Computed values

Task: estimate the PET-OMAD-S (machine-learned potential) result for tetragonal NbHfAs (P4/nmm, No. 129).
Answer: energy of formation -0.74 eV per atom

Q: What does DFT (PBEsol) give for tetragonal Au2Ti (I4/mmm, No. 139) (under biaxial strain of -2.4% in the (100) plane)?
A: The lowest optical phonon at the zone centre (negative if imaginary) is 117.7 cm⁻¹.